DFT results

- LiVI₄ (space group P1̄): r2SCAN+U+rVV10 net magnetization 0.33 μB per atom
- MnCN₂ (space group R3̄m): r²SCAN net magnetization 0.00 μB per atom
- LiSc₃Cl₈ (space group R3̄m): r2SCAN+rVV10 net magnetization 0.00 μB per atom
- YCrI₆ (space group C2): r2SCAN+U+rVV10 net magnetization 0.38 μB per atom
- Ta₂NiS₄ (space group P3̄m1): r2SCAN+rVV10 net magnetization 0.00 μB per atom
- C₂₈H₂₄CoN₄O₁₀ (space group P1̄): r2SCAN+rVV10 net magnetization 0.00 μB per atom
- CrPdP (space group P6̄2m): r²SCAN net magnetization 1.06 μB per atom
- CrF₂ (space group P2₁/c): r2SCAN+U net magnetization 1.33 μB per atom
- GdScO₃ (space group P6₃/mmc): r²SCAN net magnetization 0.00 μB per atom
- Cu₅V₂O₁₀ (space group P2₁/c): r²SCAN net magnetization 0.06 μB per atom
- ZrW₄O₁₂ (space group I4/mmm): r²SCAN net magnetization 0.00 μB per atom
- PdCrTe₄ (space group P2/m): r2SCAN+rVV10 net magnetization 0.00 μB per atom
- CaCuP₂O₇ (space group P2₁/c): r²SCAN net magnetization 0.00 μB per atom
- Zr₄Fe₄Si₇ (space group I4/mmm): r²SCAN net magnetization 0.00 μB per atom
- orthorhombic YCrO₃: r2SCAN+U net magnetization 0.00 μB per atom
- MnVBr₄ (space group P2/m): r2SCAN+U+rVV10 net magnetization 0.00 μB per atom